Computed values

LAK ΔSCF on r2SCAN geometries gives a Ga atom (with a share of the trapped electrons; neighbours O at 1.86, 1.88 and 1.90 Å; nearest metal In at 2.64 Å; 2.19 Å from the defect) at an O vacancy holding one H (charge -1; as H on metal; the missing O was bonded to 2 Ga and 1 Zn; nearest metals Ga at 2.0 Å, Ga at 2.2 Å, In at 2.6 Å, Zn at 2.6 Å and Ga at 3.3 Å) in low-density a-InGaZnO4 (ρ = 5.24 g/cm³) (remark: not checked against measurements; a learned potential made the glass; it may ionize in a larger cell; metals trap two of the electrons, and in HSE06 such forms are almost never as stable as charge +1; without the cell's charged background, about 0.2 eV higher per unit of positive charge) a gallium 2p core-level binding energy minus its mean value in the film without defects of -0.52 eV.
PBEsol on HSE06 geometries predicts that Al on Si's site next to N on O's site in alpha-quartz SiO2 in P3221 (charge 0, spin 1, about C1 symmetry, nucleus: Si with 3 O at 1.59 Å and 1 N at 1.77 Å, 1.77 Å from the atom with the most spin) (remark: the isotropic part lacks core polarization) has a ²⁹Si Fermi contact term of 26.2 MHz and an anisotropic ²⁹Si hyperfine constant b (A∥ = a + 2b) of -0.84 MHz.
r2SCAN+rVV10 predicts that SiH3 adsorbed on bare Mo(110) (coverage 0.89 per nm², intact) (remark: at best metastable, as a reacted form is lower in r2SCAN+rVV10) has a net Bader charge of the adsorbate of -0.61 e, a ΔΦ_ads of -0.13 eV and an absolute Hirshfeld spin moment of the adsorbate of 0.00 μ_B.
DD-PBE0 on HSE06 geometries predicts that manganese at a substitutional site in c-elemental silicon (charge -1, spin 2, about Cs symmetry, nucleus: Si with 4 Si at 2.32 to 2.36 Å, 3.92 Å from the atom with the most spin, mean of 2 alike) (remark: may be spin-contaminated; the isotropic part lacks core polarization) has a ²⁹Si Fermi contact term of -5.51 MHz and an anisotropic ²⁹Si hyperfine constant b (A∥ = a + 2b) of -0.61 MHz.
transition-state theory on optB88-vdW//r2SCAN+rVV10 predicts that the reaction [C2H2N3]* + MoO2Cl2 → Cl* + [C2H2N3]MoO2Cl at a full inhibitor layer of 1,2,4-triazole (bound by triazole + NH2* → C2H2N3* + NH3; 3.4 per nm²), less one molecule per cell, on amorphous Si3N4 with 4.3×10¹⁴ cm⁻² NH2 and 4.3×10¹⁴ cm⁻² NH (1.16 nm² supercell, gas pressure 10 Pa) (remark: not checked against measurements; its edge-sharing tetrahedra may be unusually reactive; one patch of a glass that a learned potential made; the slab has a lower form; with estimated vibrations) has a log10(net TOF / s⁻¹) at 250 °C, without competing reactions of -13.6, a log10(net TOF / s⁻¹) at 400 °C, without competing reactions of -10.6 and a log10(net TOF / s⁻¹) at 550 °C, without competing reactions of -8.8.
ωB97M-V//ωB97X-D3(BJ) predicts that the gas-phase ion-pair formation e⁻ + AlCl3(thf) → AlCl3⁻ + THF⁺ + e⁻ (thf: tetrahydrofuran) (remark: not checked against measurements) has a thermochemical onset at 0 K of 9.59 eV.
transition-state theory on CCSD(T)//PBE0-D3(BJ) with Lindemann falloff gives the gas-phase reaction Al(dmap)Cl2 → Al(CH3N(CH2)CH3)Cl2 + CH3CHO (dmap: 1-dimethylamino-2-propoxide) (remark: the same calculation in ωB97M-V missed its lab check on main-group rates; the saddle lies below the separated products) a log10 of the rate constant in s⁻¹ at 300 °C in 100 Pa of N2 of -10.6.
r2SCAN+rVV10 gives atomic Br adsorbed on TiN(111), with a full layer of NH in the places of the next N (coverage of 1.08 nm⁻²) (remark: not checked against measurements; an idealized termination) a ΔE_ads (negative means binding) of -2.70 eV and an energy of adsorption from half an isolated Br2 molecule of -1.53 eV.
RPBE ΔSCF on r2SCAN+rVV10 geometries predicts that a surface Co atom (bonded to H and 7 Si; 0.5 Å below the adsorbate-free surface's top heavy atom; one of 2 alike) beside reacted trisilylamine (split into H7NSi3 (on Co and Si), H (on Co) and H (on Co and Si)) on bare CoSi2(111), ending in a Si-Co-Si trilayer (coverage 0.91 per nm²) (remark: its lab check passed, but had no case like this; other products may be lower) has a Co 2p3/2 core-level shift with respect to the substrate line of -0.02 eV.
r2SCAN + T-matrix and Boltzmann transport predicts that a hydrogen interstitial in baddeleyite (zirconium oxide) (charge state +1, free-carrier scattering neglected, defect concentration 1×10²⁰ cm⁻³, lattice parameters a < b < c) (remark: this method missed its lab check on dopants that give free carriers; the defect's scattering is probably a little low; the host's anharmonic force constants fit less well than usual) has a lattice thermal conductivity κ_lat in the [100] direction at 300 K of 10.2 W/(m·K), a lattice thermal conductivity along the b axis at 300 K of 11.9 W/(m·K) and a lattice thermal conductivity κ_L along c* at 300 K of 9.03 W/(m·K).
r2SCAN gives Si on B's site in h-BN in P63/mmc (at the measured lattice, charge +1, atom: B with 3 N at 1.43 to 1.53 Å, 2.7 Å from the defect) a ground-state Bader charge of B of 2.21 e and a shift in the QTAIM atomic charge of B from its value in the defect-free crystal of -0.01 e.
rev-vdW-DF2 predicts that the CCHCH(O)CHCH ring adsorbed on Ir(211) (remark: this method missed its lab check) has a formation energy referenced to gas-phase H2O, CH4 and H2 of 4.99 eV.